First-principles data

When InAlP2 (P-4m2) with C on 12.5% of the In sites (1.4×10²¹ cm⁻³) (ordered alloy, periodic array of neutral dopants, at the undoped r2SCAN lattice, site symmetry m, no spin-orbit coupling) is calculated with TASK on r2SCAN geometries (remark: not checked against measurements; another form is close in energy, and other methods may prefer it; the valence band edge is ill-defined), the computed mean energy of the second-lowest minority-spin impurity band in the gap (above the valence band edge) is 1.76 eV, the computed bottom of the second-lowest minority-spin impurity band in the gap (above the valence band edge) is 1.52 eV, the computed top of the second-lowest minority-spin impurity band in the gap (above the valence band edge) is 1.87 eV, the filling of the second-lowest minority-spin impurity band in the gap is 0.0 %, the share on C of the second-lowest minority-spin impurity band in the gap is 36 % and the share on C's neighbors of the second-lowest minority-spin impurity band in the gap is 23 %.